According to r2SCAN, Fe2P-type Pt$_2$Ge [P$\bar{6}$2m, #189] (treated as non-magnetic) has a volume of 15.5 Å³/atom.
According to r2SCAN, MnFe$_3$Al$_4$ [P4/mmm, #123] has an elongation of the equilibrium shape of 1.1, a flatness of the equilibrium shape of 1, a mean surface energy of the equilibrium shape of 1.646 J/m² and a formation energy of a 5 nm particle of -0.082 eV per atom.
At the r2SCAN level, Fe$_3$Sn$_4$ [C2/m, #12] shows a density of 8.00 g/cm³, an energy above competing phases of 117 meV/atom, a cohesive energy of 3.75 eV/atom and a states at Fermi level of 0.48 per eV per atom.
At the r²SCAN+U+rVV10 level, wolframite-type manganese tungstate shows a largest atomic moment of 4.16 μB, a magnetisation of 0.00 T and a lead of parallel spins over the best other order of -6 meV per magnetic atom. When MnWO4 (P2/c) is measured, the ordered moment is 4.42 μB (for Mn).